Task: estimate the r²SCAN result for Ba5Ag6 (Cmmm).
Answer: resistivity at 300 K of a square wire 8 nm wide in r2SCAN, with any correction for spin-orbit coupling 44.5 μΩ cm, Drude lifetime of the electrons at 300 K 14.9 fs, phonon-limited resistivity at 77 K by Ziman's formula in r2SCAN, with any correction for spin-orbit coupling 9.86 μΩ cm, plasma energy in r2SCAN 2.77 eV, rise of the phonon-limited resistivity with temperature at 300 K in r2SCAN, with any correction for spin-orbit coupling 0.339 % per K and ratio of the highest to the lowest resistivity by direction in r2SCAN, with any correction for spin-orbit coupling 2.22

Task: estimate the Boltzmann equation in PBEsol result for MgCo2Mn2O8 (Imm2, orthorhombic) (temperature: 300).
Answer: mean width of the phonons, as a share of their frequency, at 300 K by the Boltzmann equation in PBEsol 0.55 % and share of the lattice thermal conductivity that is tunnelling between modes at 300 K by the Boltzmann equation in PBEsol 0.58 %